{"formula": "Zn2Sn2C3", "sg": "R3m", "xc": "GGA-PBEsol", "density of electronic states g(E) within roughly 0.2 eV on either side of the Fermi level [states/eV per atom]": 0.143}
{"formula": "MoS2", "case": "sheet", "xc": "GGA-PBE", "lowest optical phonon frequency at Γ (imaginary shown as negative) [1/cm]": 276.6}
{"formula": "hexagonal intermetallic Co3Pd", "sg": "P-6m2", "xc": "GGA-PBE", "cell volume per atom [Å3/atom]": 12}
{"formula": "γ'-molybdenum monocarbide", "sg": "P63/mmc", "xc": "r²SCAN", "cell volume per atom [Å3/atom]": 10}
{"formula": "KLaZrTiO6", "sg": "I-4", "xc": "GGA-PBEsol", "cell volume per atom [Å3/atom]": 13}
{"formula": "tetragonal ordered BaZr0.5Ti0.5O3", "sg": "P4/mmm", "case": "+2% equibiaxial strain in (110), other strain components zero", "xc": "GGA-PBE", "average of the two in-plane principal stresses (tension taken as positive) [GPa]": 6.700}
{"formula": "CuZnO2", "sg": "P-6m2", "xc": "LDA", "density of electronic states g(E) within roughly 0.2 eV on either side of the Fermi level [states/eV per atom]": 0.522, "⟨vF⟩ [10⁵ m/s]": 2.929}
{"formula": "tetragonal ordered In0.75Ga0.25P", "sg": "P-4m2", "case": "(001) plane strained biaxially by -0.8%", "xc": "PBE+D3", "cell volume per atom [Å3/atom]": 24}